Compound, Space group, Functional, Result
NbTeSe, R3m, r2SCAN+rVV10, Im ε_inter at ħω = 3 eV 8.1; Im ε_inter at ħω = 5 eV 11
La3BiTe2, Cmmm, r2SCAN+rVV10, Im ε_inter at ħω = 0.5 eV 8.6; Im ε_inter at ħω = 0.75 eV 2.2; Im ε_inter at ħω = 1 eV 1.4; Im ε_inter at ħω = 1.25 eV 1.8; Im ε_inter at ħω = 1.5 eV 2.5; Im ε_inter at ħω = 2 eV 5.8